Q: What does RPBE give for hexagonal HfB₂ (P6/mmm, no. 191) (AlB₂ prototype, [10-10] tensile loading, all other stresses zero)?
A: The true stress at 1% elongation is 5.26 GPa, the true stress at 2.5% elongation is 12.5 GPa, the true stress at 5% elongation is 22.7 GPa, the true stress at 7.5% elongation is 29.3 GPa, the true stress at 8.8% elongation is 31.2 GPa and the true stress at 10% elongation is 32.5 GPa.

Task: estimate the DFT-r2SCAN result for cubic KTaO₃ (Pm-3m, no. 221) (cubic perovskite phase, loaded in tension along [111] under uniaxial-stress conditions) (remark: run without spin, though a magnetic state lies lower at the highest stress; past the first instability in r2SCAN).
Answer: true stress at 30% elongation 63.4 GPa, true stress at 32.5% elongation 66.6 GPa, true stress at 35% elongation 69.4 GPa, true stress at 37.5% elongation 71.8 GPa, true stress at 40% elongation 73.8 GPa and true stress at 42.5% elongation 75.2 GPa